Simulation summary

RPBE on rescaled r²SCAN geometries run on RuSi in Pm-3m, free-standing 0.55 nm diameter [110] nanowire, 8-atom Ru4Si4 repeat unit finished: N(E_F) = 0.793 states/(eV atom)
r²SCAN run on CuAl2 in I4/mcm, free-standing 2.26 nm thick (110) film, 21 atomic layers, both faces Al-terminated and cut 1.35 Å above the next Al layer finished: N(E_F) = 0.366 states/(eV atom)